Crystal & Case & Method & Remark & Calculated mean energy of the second-lowest impurity band in the gap (above the valence band edge) [eV] & Calculated bottom of the second-lowest impurity band in the gap (above the valence band edge) [eV] & Calculated top of the second-lowest impurity band in the gap (above the valence band edge) [eV] & Filling of the second-lowest impurity band in the gap [%] & Share on In of the second-lowest impurity band in the gap [%] & Share on In's neighbors of the second-lowest impurity band in the gap [%] \\
\hline
cubic diamond (Fd-3m) with 3.12% substitution of C by In (dopant density 5.5×10²¹ cm⁻³) & neutral dopants in a periodic supercell, undoped r2SCAN lattice parameters, without SOC & r²SCAN & not checked against measurements; its carriers are neither clearly free nor bound; the valence band edge is ill-defined & 0.76 & 0.31 & 1.48 & 76 & 26 & 36 \\